{"compound": "Na-ordered P2-NaCo2O4", "space_group": "Pmmn, no. 59", "method": "r2SCAN+U", "E_form [eV/atom]": -1.33}
{"compound": "nickel copper germanide (Ni2CuGe4)", "space_group": "R-3m, no. 166", "method": "r²SCAN", "E_form [eV/atom]": -0.09}
{"compound": "lanthanum titanium arsenide (LaTiAs2)", "space_group": "R-3m, no. 166", "method": "r²SCAN", "E_form [eV/atom]": -1.32}
{"compound": "intermetallic CaYCu", "space_group": "I4mm, no. 107", "method": "r²SCAN", "E_form [eV/atom]": -0.06}
{"compound": "Zn3Mn2Ta6O20", "space_group": "P1", "method": "r2SCAN+U", "E_form [eV/atom]": -2.75}
{"compound": "intermetallic LaPtAg", "space_group": "Cmcm, no. 63", "method": "r²SCAN", "E_form [eV/atom]": -0.81}
{"compound": "strontium copper titanium sulfide (Sr2CuTiS5)", "space_group": "Cmc21, no. 36", "method": "r²SCAN", "E_form [eV/atom]": -1.59}
{"compound": "SrRuIrAs2", "space_group": "I-4m2", "method": "r²SCAN", "E_form [eV/atom]": -0.77}